Simulation summary

| Formula | Space group | Case | Functional | Remark | Result |
|---|---|---|---|---|---|
| aqueous Si-O bond rupture in the Si(NH$_2$)$_2$(OH)-OSiH$_3$ cluster model of Si oxynitride with H$_2$PO$_4$⁻ as the etching species | - | explicit solvation by 3 further H2O, 1 mol dm⁻³ etchant, by an associative mechanism | ωB97M-V/SMD//B3LYP-D4 | this method missed its lab check; probably overstates the barrier, as another protonated group would leave first | Gibbs energy of activation at 25 °C taken as the largest increase from the reactants or any preceding minimum on or off the reaction path 60.1 kJ mol⁻¹; base-10 logarithm of the per-bond Eyring rate in s⁻¹ at 25 °C and an etchant concentration of 1 mol L⁻¹ 2.3 |
| ordered Mg$_{0.5}$Zn$_{0.5}$O | Pmc2$_1$ | point defect Fe$_{\mathrm{Mg}}$, alloy with ordered site occupancies | DD-RSH-CAM | this method missed its lab check on levels | free-to-bound emission linewidth at room temperature (hole capture in charge state 0) 0.76 eV |
| SiC | F$\bar{4}$3m | Sc_Si at the Si core of the Lomer edge dislocation, Burgers vector 1/2⟨110⟩, line along ⟨110⟩, glide plane (001), core structure: 5/7 ring, one defect per 12.3 Å of line | dielectric-dependent r2SCAN hybrid on r2SCAN geometries | the same calculation in r2SCAN missed its lab check in Si; the crystal between the cell's cores is strongly sheared | defect–dislocation interaction energy at defect charge q = -1, with attraction counted as positive 2.26 eV |
| clean (10$\bar{1}$0) facet of AlN | - | ordered monolayer of C6H6O (R-OH → RO* + H*, R = phenyl, H* on a surface anion), molecules packed at 3.24 per nm², 1 to a cell | BEEF-vdW on rev-vdW-DF2 geometries | not checked against measurements | per-molecule reaction energy ΔE$_r$ (from the uncoated surface and gaseous reactant, ΔE$_r$ < 0 favorable) -3.53 eV |
| NbB$_2$ | P6/mmm | Mg hopping between interstitial positions | PBEsol on r2SCAN geometries | not checked against measurements | E$_m$ in the (001) plane 2.54 eV; migration energy for three-dimensional diffusion 2.75 eV; formation energy of the highest transition state for Mg migration, referenced to bulk Mg 12.37 eV; ΔE (true interstitial − most stable form, on a host atom's site) 2.60 eV; E$_m$ for the direct interstitial mechanism, solute never residing on a host site -0.03 eV |
| hexagonal La2O3 | P-3m1 | Ge on La's site, charge 0, spin 1/2, about C3v symmetry, nucleus: Ge with 4 O at 1.89 to 1.93 Å, part of the defect and with the most spin | DD-PBE0 on HSE06 geometries | this charge is never the stable one; the isotropic part lacks core polarization | a$_{iso}$(⁷³Ge) -706 MHz; ⁷³Ge dipolar hyperfine constant T (A∥ = a$_{iso}$ + 2T) -12.3 MHz |
| non-crystalline Al$_2$O$_3$ on the ($\bar{2}$01) plane of beta-phase Ga$_2$O$_3$ | - | O atom (bonded to 2 Al at 1.76 to 1.78 Å with an angle of 127°; 4.8 Å from the defect's centre; 1.0 Å into the amorphous Al2O3 from the interface) at an O vacancy (charge 0; 1.0 Å into the amorphous Al2O3 from the interface) in a stack | PBEsol ΔSCF on HSE06 geometries | atoms' shifts narrowly missed their lab check; one small model of the interface; the glass has partly ordered | XPS binding-energy shift of O 1s from the same atom's defect-free value 0.04 eV; initial-state contribution to the O 1s core-level shift relative to the same atom without the defect 0.03 eV; final-state contribution to the O 1s core-level shift relative to the same atom without the defect 0.01 eV |
| P on Ge's site with added H near the interface of GeO2 on Ge(001) | - | 3.6 Å into the Ge from interface 1 | TASK | one site in one model; shallow levels aren't counted | single stable charge state over the full range of E$_F$ in the Ge gap 0.00 e |
| α-quartz GeO2 | P3121 | Hf on Ge's site, charge 0, atom: Ge with 4 O at 1.73 to 1.76 Å, 3.3 Å from the defect | HSE06 ΔSCF on r2SCAN geometries | such values missed their lab check | change in germanium 2p binding energy from its perfect-crystal value -0.20 eV |
| Cu_In with added H near the a-HfO$_2$/a-In$_2$O$_3$ interface | - | z = 3.2 Å into amorphous In$_2$O$_3$, with z = 0 at interface 1 | HSE06 | one site in one model; includes a wider rearrangement of the stack; not checked against measurements | binding energy E$_b$ referenced to an isolated H atom, positive for a bound state, with the defect charge unchanged at +4 5.27 eV; H binding energy with E$_F$ at the valence band edge of a-In$_2$O$_3$ (free-atom reference, positive = bound) 5.27 eV |
| N_O defect near the interface between amorphous SiO$_2$ and the amorphous InGaZnO$_4$ beneath it | - | z = 1.1 Å into amorphous InGaZnO$_4$, with z = 0 at interface 2 | HISS | one site in one model; shallow levels aren't counted; the defect moves or rebonds away from this site; includes a wider rearrangement of the stack; a more oxidized form may be more stable; a charge that is stable in HSE06 wasn't tried in r2SCAN | lowest-formation-energy charge state with the Fermi level at the valence band edge of amorphous InGaZnO$_4$ 5 e; stable defect charge for the Fermi level at the bottom of the conduction band of amorphous InGaZnO$_4$ -1 e |
| WSi$_2$ | I4/mmm | vacancy-assisted Hf migration, replacing tungsten, with a tungsten-site vacancy as its partner | r2SCAN | not checked against measurements; may not be converged with the cell's size | solute–vacancy binding energy (positive = attractive) 0.09 eV |
| elementary step Co(CH$_2$CHCH$_2$)(CO)$_3$* + * → Co(CH$_2$CHCH)(CO)$_3$* + H* on Co(0001) | - | - | rev-vdW-DF2 | this method missed its lab check; a ligand is bound by another atom than usual; it probably has a faster way to split | activation barrier relative to the adsorbed reactant 0.49 eV |
| the reaction CH2CHO* + O* → CH2CO* + OH* on Pt(111) | - | - | harmonic transition-state theory on RPBE//rev-vdW-DF2 | - | 200 °C forward rate constant per site at unit coverages, log10(k/s⁻¹) 3.7; 300 °C forward rate constant per site at unit coverages, log10(k/s⁻¹) 5.4; 400 °C forward rate constant per site at unit coverages, log10(k/s⁻¹) 6.7; log10 of the backward rate constant in site⁻¹ s⁻¹ at 300 °C and unit coverages -1.6 |
| Si(100)-(2×1), with one H on each dimer atom, after adding 5.1 HF per nm² | - | one impact of a neutral 25 eV Ar atom, incident along the normal, on a line that passes 1.55 Å from F 0.4 Å above the top and 1.44 Å from Si 0.5 Å below the top, slab at 0 K | PBEsol on r2SCAN geometries | not checked against measurements; a longer run might end differently; one trajectory, not a mean | ΔE from the pre-impact slab and free projectile to the relaxed slab and everything that left it, at rest 0.53 eV |
| Ni | Fm$\bar{3}$m | (3 $\bar{1}$ 1) facet, unreconstructed (100) vicinal | RPBE on rescaled PBEsol geometries | not checked against measurements | work function 4.47 eV |
| amorphous In-Ga-Zn oxide (In:Ga:Zn = 3:2:1) | - | O atom (bonded to 2 In and 1 Ga; 2.92 Å from the defect) at interstitial H (charge -1; as a hydroxyl; nearest metals Ga at 2.4 Å, Ga at 2.5 Å, In at 2.6 Å, In at 2.9 Å and Ga at 3.3 Å) | r2SCAN | not checked against measurements; a learned potential made the glass; metals trap two of the electrons, and in HSE06 such forms are almost never as stable as charge +1; without the cell's charged background, about 0.2 eV higher per unit of positive charge; with the core hole its sign may differ | initial-state O 1s core-level shift (CLS) from the mean O binding energy in the defect-free film -0.56 eV; initial-state O 1s core-level binding energy shift relative to the same atom in the defect-free structure 0.20 eV |
| deposition of one formula unit of solid Ti$_3$Al from one Al(C$_2$H$_5$)$_3$(g) and 12 Ti(CH$_3$)Cl$_3$(g), releasing 9 TiCl$_4$(g), 9 C$_2$H$_2$(g) and 33/2 H$_2$(g) | - | - | optB88-vdW//rev-vdW-DF2 | this method missed its lab check, putting depositions too far uphill | reaction energy (electronic) 27.03 eV; thermodynamic driving force as ΔG of reaction at 200 °C, each gas at 1 bar 12.03 eV; thermodynamic driving force as ΔG of reaction at 300 °C, each gas at 1 bar 9.58 eV; thermodynamic driving force as ΔG of reaction at 400 °C, each gas at 1 bar 7.10 eV |
| alpha-Al2O3 | R-3c | Mg on Al's site next to interstitial H, net spin 1 μB at charge -1 and 0 μB at charge -2, in a metastable form at charge -1 | r2SCAN | one charge is never the lowest (negative U); the pair isn't bound at some charges; from an extrapolated curve; such barriers missed their lab check, and real ones can be far lower | classical barrier for hole capture at charge state -2 (configuration-coordinate diagram) 0.70 eV |
| monoclinic ZrO$_2$ | - | Sr$_{\mathrm{Zr}}$-F$_{\mathrm{O}}$ associate, most stable geometry for each charge state | DD-r2SCAN | not checked against measurements | relaxation volume for q = -1, E$_F$ at the VBM 13.4 Å³; relaxation volume for q = -1, E$_F$ at the CBM 13.1 Å³; strain derivative of the defect formation energy, dE_f/dε, for biaxial tension in the (001) plane, q = -1, E$_F$ at the VBM -236 meV/%; dE^f/dε under [100] uniaxial tension, charge state -1, E$_F$ = E$_V$ -118 meV/% |
| reaction of aqueous H$_3$PO$_4$ that breaks the Si-O bond of Si(OH)-O at one corner of a Si$_4$O$_6$ cage otherwise terminated by H (a cluster representing SiO$_2$) | - | explicit solvation by 3 further H2O, 1 mol dm⁻³ etchant, by an associative mechanism | LC-ωPBE-D3(BJ)/SMD//B3LYP-D4 | this method missed its lab check | activation free energy at 25 °C (largest rise from the reactants or any earlier minimum) 53.7 kJ mol⁻¹; base-10 logarithm of the per-bond Eyring rate in s⁻¹ at 25 °C and an etchant concentration of 1 mol L⁻¹ 3.4 |
| diamond-cubic Ge | Fd-3m | Bi on Ge's site next to C on Ge's site, net spin 0 μB at charge +1 and 1 μB at charge 0 | HISS | such values missed their lab check | E$_{rel}$ (q = +1, from the q = 0 geometry) 0.55 eV; Huang–Rhys S of the final charge state +1 after a vertical transition at the geometry of charge state 0 23; effective vibrational quantum ħΩ at charge +1 along the generalized coordinate Q between charge states +1 and 0 24 meV; effective vibrational quantum ħΩ at charge 0 along the generalized coordinate Q between charge states +1 and 0 14 meV |
| TiO$_2$:Ga,Li (rutile, 1 Ga_Ti + 1 Li_i in 16 f.u.) | - | most stable of the configurations tested, unstressed, monoclinic Cm, axes as in ideal rutile with a ≤ b | LDA | the same calculation in r2SCAN+rVV10 missed its lab check; the rutile cell can't hold a distortion that may lower it; undoped rutile TiO2 comes out much too soft | polar soft-mode frequency ω$_{SM}$ along a 131 cm-1; soft-mode wavenumber along b 82 cm-1; soft-mode frequency (E ∥ c) 101 cm-1; proportion of the ionic dielectric response along a arising from the soft phonon 0.17; Δε$_{soft}$/ε$_{ion}$ along b 0.14; fractional soft-mode contribution to ε$_{ion}$ along c 0.16 |
| an As dangling bond (backed by one As, one Ga and one In) with added O near the interface of Al2O3 on As-terminated In0.5Ga0.5As(001) | - | 0.9 Å into the In0.5Ga0.5As from interface 1, the upper As-terminated (001) face of In0.5Ga0.5As against Al2O3 | HISS | one site in one model; the site was built around H, so may be tight; a lower structure may be missing; the passivant also bonds to other atoms; not checked against measurements | binding energy E$_b$ referenced to an isolated O atom, positive for a bound state, with the defect charge unchanged at +1 4.55 eV; binding energy E$_b$ referenced to an isolated O atom, positive for a bound state, with the defect charge unchanged at -1 5.44 eV; O binding energy relative to the gas-phase atom (positive when bound, E$_F$ midway between the VBM and CBM of In$_{0.5}$Ga$_{0.5}$As) 5.44 eV |